intermetallic Ba₂SrZn₃ (P4/mmm) by DFT (r2SCAN) -> states at the Fermi level 0.68 per eV per atom
Na2Ag2UTe4 (C2/m) by r2SCAN+rVV10 -> states at the Fermi level 0.26 per eV per atom
CrGeOS (Amm2) by r2SCAN+rVV10 -> states at the Fermi level 0.51 per eV per atom
Ti₂Mo₄Ge₃C₃ (C2/c) by DFT (r2SCAN) -> states at the Fermi level 0.56 per eV per atom
intermetallic Zn₁₁GaSn (C2/m) by DFT (r2SCAN) -> states at the Fermi level 0.29 per eV per atom
intermetallic LaIn₂ (Imma) by DFT (r2SCAN) -> states at the Fermi level 0.43 per eV per atom
Sr₂Ga₃Ge (strontium gallium germanide) (Pmm2) by DFT (r2SCAN) -> states at the Fermi level 0.26 per eV per atom
Cr₂Mn₂₁C₆ (chromium manganese carbide) (P1) by DFT (r2SCAN) -> states at the Fermi level 0.45 per eV per atom
Fe₃GeC (Cmcm) by DFT (r2SCAN) -> states at the Fermi level 0.36 per eV per atom
Y₂MnC₂ (yttrium manganese carbide) (C2/m) by DFT (r2SCAN) -> states at the Fermi level 0.29 per eV per atom
PdTiO₄ (palladium titanium oxide) (Cmmm) by DFT (r2SCAN) -> states at the Fermi level 0.019 per eV per atom
intermetallic VMn₂Fe₅ (I4/mmm) by DFT (r2SCAN) -> states at the Fermi level 0.71 per eV per atom
intermetallic SrAgSn (Pnma) by DFT (r2SCAN) -> states at the Fermi level 0.54 per eV per atom
Zr₃Ru₅Si₂ (zirconium ruthenium silicide) (P4/mbm) by DFT (r2SCAN) -> states at the Fermi level 0.19 per eV per atom
intermetallic SrCuAl (P4/nmm) by DFT (r2SCAN) -> states at the Fermi level 0.61 per eV per atom
intermetallic Ti₅NbFe₄ (P4/mmm) by DFT (r2SCAN) -> states at the Fermi level 0.35 per eV per atom
Y8In2Ga (C2/m) by DFT (r2SCAN) -> states at the Fermi level 0.89 per eV per atom
Bi₂PdO₄ (bismuth palladium oxide) (I4cm) by DFT (r2SCAN) -> states at the Fermi level 0.14 per eV per atom
Sr3Pd6Ga2 (Im-3m) by DFT (r2SCAN) -> states at the Fermi level 0.41 per eV per atom
intermetallic Ti₂VIn (P4/mmm) by DFT (r2SCAN) -> states at the Fermi level 0.67 per eV per atom
intermetallic V₂W₂Al (C2/m) by DFT (r2SCAN) -> states at the Fermi level 0.57 per eV per atom
intermetallic CuZn₂Ga (Cmcm) by DFT (r2SCAN) -> states at the Fermi level 0.28 per eV per atom
Fe7Ni5P4 (P1) by DFT (r2SCAN) -> states at the Fermi level 0.53 per eV per atom
intermetallic Y₃Ir₂PdSn₃ (P-62m) by DFT (r2SCAN) -> states at the Fermi level 0.38 per eV per atom
TmAgGe (thulium silver germanide) (P-62m) by DFT (r2SCAN) -> states at the Fermi level 0.099 per eV per atom
PtVS₂ (platinum vanadium sulfide) (P6₃/mmc) by DFT (r2SCAN) -> states at the Fermi level 0.32 per eV per atom
intermetallic Ba₄Cu₃Zn (Pmm2) by DFT (r2SCAN) -> states at the Fermi level 0.70 per eV per atom
intermetallic Ac₅TlAl₅ (P-6m2) by DFT (r2SCAN) -> states at the Fermi level 0.66 per eV per atom
intermetallic LaPdPtIn (P-6m2) by DFT (r2SCAN) -> states at the Fermi level 0.45 per eV per atom
Cr₈N (chromium nitride) (P4₂/mnm) by DFT (r2SCAN) -> states at the Fermi level 0.47 per eV per atom
Rb₂CuVBr₆ (rubidium copper vanadium bromide) (P-3m1) by r2SCAN+U+rVV10 -> states at the Fermi level 0.14 per eV per atom
intermetallic Ca₅Ni₄ (C2/m) by DFT (r2SCAN) -> states at the Fermi level 0.48 per eV per atom